Calculated properties

Formula; Case; Functional; Remark; Result
VOCl3 on the hydroxylated (0001) face of alpha-phase Al2O3 bearing 15.3 bridging OH nm⁻²; coverage 0.73 per nm², intact; r2SCAN+rVV10; not checked against measurements; adsorption energy (negative if bound) -0.52 eV
HNMe2 adsorbed on bare monoclinic HfO2(001); coverage 0.95 per nm², intact; HSE06-D3//r2SCAN+rVV10; the surface is metastable, as it has a lower form; adsorption energy (negative if bound) -1.70 eV
cyclo[C(CHCH3)CHCHCHCH] adsorbed on Si-terminated IrSi(011) (axes b < a < c); -; RPBE//rev-vdW-DF2; the same calculation in rev-vdW-DF2 missed its lab check; "adsorption energy E_ads (negative = bound) -0.73 eV; formation energy w.r.t. CH4(g) + H2(g) 8.30 eV"
OH adsorbate on the (0001) surface of α-quartz SiO2 with a geminal silanol coverage of 9.7 per nm²; coverage 0.70 per nm², intact; rev-vdW-DF2//r2SCAN+rVV10; the same calculation in r2SCAN+rVV10 missed its lab check; adsorption energy (negative if bound) -0.40 eV